{"compound": "TaMoN", "space_group": "P4/nmm", "method": "r2SCAN+rVV10", "E_form [eV atom⁻¹]": -0.94}
{"compound": "tetragonal Ga2SnTe", "space_group": "I-42d", "system": "(110) facet", "method": "the study of adsorption in HSE06+D4 (starting from r2SCAN's structures)", "energy of adsorption of CO from the D4-corrected HSE06 hybrid functional [eV]": -0.38}
{"compound": "orthorhombic Sc2Ge", "space_group": "Pnma", "system": "(210) facet", "method": "r2SCAN", "r2SCAN energy change on adsorption of NH3 without dissociation [eV]": -1.15}
{"compound": "cubic Zr7TaC8", "space_group": "Fm-3m", "method": "r2SCAN", "calculated energy gap [eV]": 0.00}
{"compound": "cubic CaYIr4", "space_group": "F-43m", "system": "(111) facet", "method": "r2SCAN+rVV10", "surface formation energy [J/m2]": 2.20}
{"compound": "monoclinic CuCrTeO6", "space_group": "Pc", "method": "r2SCAN+U", "E_form [eV atom⁻¹]": -1.35}
{"compound": "trigonal LiSnSbSe3", "space_group": "P3m1", "system": "(10-11) facet", "method": "r2SCAN+rVV10", "surface formation energy [J/m2]": 0.37}
{"compound": "Ti4BN2", "space_group": "Cmcm", "method": "PBEsol", "E_form [eV atom⁻¹]": -1.42}
{"compound": "RhGe15Te8Se8", "space_group": "P1", "method": "r2SCAN", "volume [Å³ per atom]": 25.4}
{"compound": "KCuSn3", "space_group": "I4mm", "method": "r2SCAN", "modulus of rigidity [GPa]": 19, "E [GPa]": 50}
{"compound": "rhombohedral ScBr", "space_group": "R-3m", "method": "r2SCAN+rVV10", "remark": "the magnetic order is undecided", "maximum magnetic moment on an individual atom [μB]": 0.41, "magnetisation μ0M [T]": 0.19, "abs((N_↑ − N_↓)/(N_↑ + N_↓)) at EF [%]": 70, "magnetic energy difference ΔE = E_other − EFM (lowest-energy other order) [meV per magnetic atom]": 1}
{"compound": "NdRh2P", "space_group": "Cmcm", "method": "r2SCAN", "crystal density [g/cm^3]": 8.90, "energy above the convex hull of competing phases [meV atom⁻¹]": -7, "Fermi-level density of states [per eV per atom]": 0.44}